[DFT (PBEsol)] Ru2Co4PtGeSi4 (space group I4mm): formation energy = -0.45 eV per atom
[rVV10] triclinic WReS4 (space group P-1, triclinic), nanosheet, number of layers: 1: formation energy = -0.60 eV per atom
[DFT (PBEsol)] tetragonal NiIn3AuAg (space group I4/mmm, tetragonal): formation energy = -0.02 eV per atom
[DFT (PBEsol)] InGa4PAs4 (space group R3m): formation energy = -0.28 eV per atom